{"compound": "V_O with added H near the a-ZrO2/a-SiO2 interface", "system": "1.2 Å deep in a-ZrO2, measured from interface 1", "method": "TASK", "remark": "one site in one model; the passivant doesn't stay bonded at the defect; includes a wider rearrangement of the stack; an unsure charge correction; its depth differs with its charge; the same calculation in HSE06 missed its lab check", "+3/+1 CTL referenced to the VBM of amorphous ZrO2 [eV]": 3.18}
{"compound": "O_i near the a-ZrO2/a-Al2O3 interface", "system": "in amorphous Al2O3, 1.5 Å from interface 1, coordinated by 1 Al and 3 Zr in charge state +2 and by 3 Al and 1 Zr in charge state -2", "method": "HSE06", "remark": "one site in one model; the defect moves or rebonds away from this site; its depth differs with its charge; this method missed its lab check", "+2/0 CTL referenced to the VBM of amorphous ZrO2 [eV]": 1.09, "conduction band minimum of amorphous ZrO2 minus the (+2/0) charge transition level [eV]": 3.97, "+2/0 CTL referenced to the VBM of amorphous Al2O3 [eV]": 1.09, "conduction band minimum of amorphous Al2O3 minus the (+2/0) charge transition level [eV]": 4.35}